Computed values

Formula & Case & Functional & Remark & ΔE_elec(singlet − triplet) [eV] \\
\hline
gaseous CoCp(vtms) & name: (cyclopentadienyl)(vinyltrimethylsilane)cobalt & ωB97M-V//ωB97X-D3(BJ) & the singlet is spin-contaminated, so the true gap is probably about twice this & 0.58 \\